{"compound": "α-quartz SiO2", "space_group": "P3221", "system": "interstitial F next to interstitial H, charge +1, spin 1/2, about C1 symmetry, nucleus: F with 1 Si at 1.63 Å, part of the defect, 2.08 Å from the atom with the most spin", "method": "DD-PBE0 on HSE06 geometries", "remark": "HSE06, which gave the structure, may spread the hole too far", "isotropic part of the fluorine-19 hyperfine coupling [MHz]": 255, "anisotropic hf coupling A_aniso of ¹⁹F (A∥ = A_iso + 2A_aniso) [MHz]": 232, "net spin within the atom's Voronoi cell [electrons]": 0.107}
{"compound": "monoclinic HfO2", "space_group": "P21/c", "system": "F on O's site next to interstitial H, charge -1, spin 1/2, on the O site with 3 Hf at a mean 2.08 Å, about C1 symmetry, nucleus: F with 1 H at 2.14 Å and 3 Hf at 2.18 to 2.27 Å, part of the defect, 2.19 Å from the atom with the most spin", "method": "HSE", "remark": "this charge is never the stable one; in a test radical the isotropic part was over 25% off the all-electron value", "isotropic part of the fluorine-19 hyperfine coupling [MHz]": 13.2, "anisotropic hf coupling A_aniso of ¹⁹F (A∥ = A_iso + 2A_aniso) [MHz]": 4.91}
{"compound": "diamond cubic Si", "space_group": "Fd-3m", "system": "Au on Si's site next to interstitial F, charge -1, spin 1/2, about Cs symmetry, nucleus: F with 1 Si at 1.63 Å, part of the defect, 2.67 Å from the atom with the most spin", "method": "r2SCAN on HSE06 geometries", "remark": "sensitive to the k-mesh; rough, as it's sensitive to the k-mesh; in a test radical the isotropic part was over 25% off the all-electron value", "isotropic part of the fluorine-19 hyperfine coupling [MHz]": 64.6, "anisotropic hf coupling A_aniso of ¹⁹F (A∥ = A_iso + 2A_aniso) [MHz]": 7.75}